compound & space group & system & theory & result \\
\hline
TaTiO$_3$N & P2$_1$, #4 & (001) surface & r2SCAN meta-GGA & surface energy 1.30 J/m² \\
Bi$_6$CaS$_4$ & P$\bar{3}$m1, #164 & - & r2SCAN meta-GGA & energy of formation -0.59 eV per atom \\
Be$_2$ZnS$_3$ & Imm2, #44 & - & G0W0 with spin-orbit coupling & calculated band gap 4.61 eV \\
Sc2In2Te3Se & R-3m & - & r2SCAN, with independent particles & film's extinction coefficient k at 365 nm 2.53; film's refractive index n at 365 nm 3.47 \\